First-principles data

Q: What does HSE06 give for CuTe2Cl (Pcca)?
A: The theoretical minimum vertical gap between the valence and conduction bands is 1.52 eV.